DFT results

| formula | symmetry | case | method | result |
|---|---|---|---|---|
| tetragonal Pt8Mg | I4/mmm | (110)-oriented surface, 11.7 Å thick | DFT-r2SCAN | mean nearest-neighbor separation 2.723 Å; slab thickness d between the centres of the outermost atoms 9.704 Å; closest atom–atom distance 2.695 Å |
| PtCo2Rh | - | slab cut parallel to the (100) plane, thickness of about 7 Å, with substitution of the outermost Co by Ru | DFT-PBEsol | mean nearest-neighbor separation 2.550 Å; thickness between the outermost atoms 5.613 Å; first-neighbor distance from a substitutional site to the film's host atoms 2.573 Å |
| Sr2CuGe2O7 | P-421m | (100) surface, 4.1 Å film | DFT-r2SCAN | mean nearest-neighbor separation 1.892 Å; slab thickness d between the centres of the outermost atoms 2.525 Å; closest atom–atom distance 1.720 Å |
| Ca2MgPd2 | Immm | (100) surface, 10.8 Å film | DFT-r2SCAN | mean nearest-neighbor separation 2.758 Å; slab thickness d between the centres of the outermost atoms 8.615 Å; closest atom–atom distance 2.568 Å |
| orthorhombic CrCa3N3 | Cmcm | (001)-oriented surface, 10.0 Å thick | DFT-r2SCAN | mean nearest-neighbor separation 2.037 Å; slab thickness d between the centres of the outermost atoms 7.529 Å; closest atom–atom distance 1.735 Å |
| tetragonal V2ZrB2 | I4/mmm | (100)-oriented surface, 8.5 Å thick | DFT-PBEsol | mean nearest-neighbor separation 2.099 Å; slab thickness d between the centres of the outermost atoms 6.803 Å; closest atom–atom distance 1.702 Å |
| tetragonal VZnAgO4 | I-4 | (100)-oriented surface, 12.6 Å thick | DFT-HSE06 | mean nearest-neighbor separation 1.812 Å; slab thickness d between the centres of the outermost atoms 12.55 Å; closest atom–atom distance 1.629 Å |
| tetragonal CoRhSrAs2 | I-4m2 | (100)-oriented surface, 3.9 Å thick | DFT-PBEsol | mean nearest-neighbor separation 2.472 Å; slab thickness d between the centres of the outermost atoms 3.373 Å; closest atom–atom distance 2.253 Å |
| cubic BiCuCa | F-43m | (110)-oriented surface, 9.3 Å thick | DFT-PBEsol | mean nearest-neighbor separation 2.766 Å; slab thickness d between the centres of the outermost atoms 7.161 Å; closest atom–atom distance 2.686 Å |
| cubic Au2CaBa | Fm-3m | (110)-oriented surface, 8.0 Å thick | DFT-r2SCAN | mean nearest-neighbor separation 3.184 Å; slab thickness d between the centres of the outermost atoms 5.847 Å; closest atom–atom distance 3.113 Å |
| rhombohedral NbLa2MgO6 | R-3 | (11-20)-oriented surface, 8.6 Å thick | DFT-r2SCAN | mean nearest-neighbor separation 2.054 Å; slab thickness d between the centres of the outermost atoms 7.828 Å; closest atom–atom distance 1.890 Å |
| monoclinic Sc6AsS5 | C2/m | (010)-oriented surface, 5.5 Å thick | DFT-r2SCAN | mean nearest-neighbor separation 2.541 Å; slab thickness d between the centres of the outermost atoms 3.802 Å; closest atom–atom distance 2.439 Å |
| tetragonal Mn4CrNb5 | P4/mmm | (110)-oriented surface, 6.4 Å thick | DFT-r2SCAN | mean nearest-neighbor separation 2.623 Å; slab thickness d between the centres of the outermost atoms 4.726 Å; closest atom–atom distance 2.596 Å |
| hexagonal Ga6ScY2 | P6/mmm | (10-10)-oriented surface, 12.7 Å thick | DFT-PBEsol | mean nearest-neighbor separation 2.653 Å; slab thickness d between the centres of the outermost atoms 11.02 Å; closest atom–atom distance 2.438 Å |
| monoclinic Sn4HfSSe9 | Cm | two-dimensional crystal, number of layers: 1 | HSE06+D3 | mean nearest-neighbor separation 2.663 Å; thickness between the outermost atoms 3.323 Å; a-axis lattice constant 3.780 Å; b lattice parameter 32.83 Å |
| orthorhombic Sn2Ge3C | Imm2 | (100)-oriented surface, 3.9 Å thick | DFT-r2SCAN | mean nearest-neighbor separation 2.136 Å; slab thickness d between the centres of the outermost atoms 3.181 Å; closest atom–atom distance 1.889 Å |